* KCrV2O7 [P2/c]: r²SCAN+U computed slope of the minimum direct gap vs. ln(V/V0) 0.93 eV, fractional change in magnetic moment per fractional change in volume 0.09, hydrostatic bulk modulus 59.4 GPa
* C14H20CoCuN4O12 [P-1]: r²SCAN+rVV10 computed slope of the minimum direct gap vs. ln(V/V0) 3.45 eV, fractional change in magnetic moment per fractional change in volume -0.02, hydrostatic bulk modulus 21.9 GPa
* InWO4F [C2/m]: r2SCAN computed slope of the minimum direct gap vs. ln(V/V0) 0.77 eV, hydrostatic bulk modulus 18.5 GPa
* C12H26S2 [P-1]: r²SCAN+rVV10 computed slope of the minimum direct gap vs. ln(V/V0) 1.67 eV, hydrostatic bulk modulus 11.2 GPa